Computed values

1. CsRb2KI4 (space group P2/m): r2SCAN+rVV10 effective mass of electrons 0.35 m₀
2. SrYAuTe3 (space group P21/m): r2SCAN+rVV10 effective mass of electrons 0.37 m₀
3. TlBeCrTe3 (space group P21/m): r2SCAN+rVV10 effective mass of electrons 2.30 m₀
4. Rb2PuSi3O9 (space group P63/m): r2SCAN meta-GGA effective mass of electrons 16.00 m₀
5. CmHTe (space group P-6m2): r2SCAN meta-GGA effective mass of electrons 0.52 m₀
6. MnSb4Se7 (space group C2/m): r2SCAN+rVV10 effective mass of electrons 0.18 m₀
7. Sr2ScNpO6 (space group P21/c): r2SCAN meta-GGA effective mass of electrons 15.00 m₀
8. C9H14F6N3P (space group P-1): r2SCAN+rVV10 effective mass of electrons 2.40 m₀
9. Ba4OBr6 (space group P63mc): r2SCAN+rVV10 effective mass of electrons 0.57 m₀
10. RbS2 (space group I-42d): r2SCAN+rVV10 effective mass of electrons 3.80 m₀
11. Cs4BiSbCl12 (space group I41/amd): r2SCAN+rVV10 effective mass of electrons 8.70 m₀
12. GdTlPo2 (space group R-3m): r2SCAN+rVV10 effective mass of electrons 1.00 m₀
13. C12H14O6 (space group C2221): r2SCAN+rVV10 effective mass of electrons 12.00 m₀
14. Ba2BiOsO6 (space group R-3): r2SCAN meta-GGA effective mass of electrons 1.10 m₀
15. CuHgSeCl (space group Pbam): r2SCAN meta-GGA effective mass of electrons 0.37 m₀
16. silver vanadium phosphorus oxide (space group C2/m): r2SCAN meta-GGA effective mass of electrons 5.10 m₀
17. Ca2La2CuTi3O12 (space group P4/mmm): r2SCAN meta-GGA effective mass of electrons 0.65 m₀
18. Cs4RbNaSb2 (space group P-6m2): r2SCAN+rVV10 effective mass of electrons 0.20 m₀
19. SrTiGeO5 (space group C2/c): r2SCAN meta-GGA effective mass of electrons 1.40 m₀
20. MnVSbO6 (space group Pbcn): r2SCAN+U effective mass of electrons 1.50 m₀
21. CeOF2 (space group P4/mmm): r2SCAN meta-GGA effective mass of electrons 15.00 m₀
22. Li2TlCrF8 (space group Cmmm): r2SCAN+U effective mass of electrons 0.83 m₀
23. Ca4PNBr2 (space group P2/m): r2SCAN meta-GGA effective mass of electrons 0.54 m₀
24. K4VCl6 (space group P4/mnc): r2SCAN+U+rVV10 effective mass of electrons 31.00 m₀